Simulation summary

## monoclinic YBa2S3 in C2/m, No. 12, (010) surface plane, 18.9-Å-thick slab
r2SCAN meta-GGA results
γ_surf: 0.94 J/m^2

## CdHg2SeO6 in P-1, (001) surface, 13.9 Å film
MACE-MPA-0+D3(BJ) (machine-learned potential) results
γ_surf: 0.37 J/m^2

## tetragonal AlPd2LaMg in P4/nmm, No. 129, (100) surface plane, 8.5-Å-thick slab
SevenNet-0 (machine-learned potential) results
γ_surf: 0.83 J/m^2

## Rb2CdF2Cl2 in I4/mmm, (100) surface, 4.6 Å film
r2SCAN+D3(BJ)-ATM results
γ_surf: 0.36 J/m^2

## MnP-type nickel monosilicide, (001) surface plane, 5.5-Å-thick slab
HSEsol results
remark: doubtful: it includes the strain energy of another functional's geometry
γ_surf: 2.12 J/m^2

## Ba2ZnSn in Fm-3m, (110) surface, 8.7 Å film
DFT-LDA results
remark: doubtful: it includes the strain energy of another functional's geometry
γ_surf: 0.57 J/m^2

## monoclinic Cd3Mg2Te5 in C2, No. 5, (100) surface plane, 20.4-Å-thick slab
TM results
remark: doubtful: it includes the strain energy of another functional's geometry
γ_surf: 0.57 J/m^2

## Rh2Pt in I4/mmm, (101) surface, 10.5 Å film
rev-vdW-DF2 results
remark: doubtful: it includes the strain energy of another functional's geometry
γ_surf: 2.59 J/m^2

## orthorhombic Ag2Au6Ge in Cmmm, No. 65, (010) surface plane, 14.1-Å-thick slab
PET-OMat-S (machine-learned potential) results
γ_surf: 0.81 J/m^2

## rhombohedral CoTiSi4 in R-3m, No. 166, (11-20) surface plane, 5.4-Å-thick slab
HSE06 hybrid DFT results
remark: doubtful: it includes the strain energy of another functional's geometry
γ_surf: 1.94 J/m^2

## orthorhombic AgAu5 in Cmmm, No. 65, (100) surface plane, 12.4-Å-thick slab
r2SCAN+D3(BJ) results
γ_surf: 1.44 J/m^2

## rhombohedral GaIn4As3Sb2 in R3m, No. 160, (11-20) surface plane, 8.7-Å-thick slab
r2SCAN+rVV10+SOC results
remark: doubtful: it includes the strain energy of another functional's geometry
γ_surf: 0.54 J/m^2

## tetragonal In2PtRhBa in P4/nmm, No. 129, (100) surface plane, 9.3-Å-thick slab
optB88-vdW results
remark: doubtful: it includes the strain energy of another functional's geometry
γ_surf: 0.95 J/m^2

## hexagonal Ir3Cr in P63/mmc, No. 194, (0001) surface plane, 4.3-Å-thick slab
MACE-MPA-0 (machine-learned potential) results
γ_surf: 2.42 J/m^2

## orthorhombic Ga2BN3 in Imm2, No. 44, (100) surface plane, 5.9-Å-thick slab
r2SCAN meta-GGA results
γ_surf: 1.55 J/m^2

## Co2Pt in Pnma, (100) surface, 7.7 Å film
DFT-LDA results
remark: doubtful: it includes the strain energy of another functional's geometry
γ_surf: 3.02 J/m^2